We ran HSE06 hybrid DFT on the (110) face of VGaO$_{3}$ (vanadium gallium oxide) (space group Cmcm) (9.0 Å thick film) (remark: not the ground state) and found that its average nearest-neighbour interatomic distance is 1.866 angstrom, its z$_{max}$ − z$_{min}$ of the slab's atomic positions is 9.574 angstrom and its separation of the closest pair of atoms is 1.710 angstrom.